First-principles data

Formula  Case  Functional  Remark  net Ru loading per cycle at T = 200 °C [atoms/nm²]
thermal atomic layer deposition of Ru on Ru(101̄5) from Ru(dmbd)(CO)₃ and H₂, with the metal precursor dosed first  doses: 10 Pa for 2 s then 100 Pa for 10 s, with 5 s purges, dmbd: 2,3-dimethylbutadiene  a mean-field microkinetic model on RPBE//rev-vdW-DF2 (worse than guessing on published processes)  this model missed its lab check; every site acts as a step edge in the model; the model has no sink for the precursor's carbon, so any that stays limits growth; self-limited growth, with solid C favoured; growth that counts as self-limited may still rise with the dose  0.88